VPt₃Zn₂, film, in (110) orientation,, ~8 Å thick ({110} of the parent tetragonal lattice), outermost Pt replaced by Au
functional: DFT (PBEsol)
mean distance to the closest neighbouring atom: 2.610 Å
thickness excluding van der Waals radii: 6.352 Å
distance from a substituted site to the nearest host atom in the film: 2.631 Å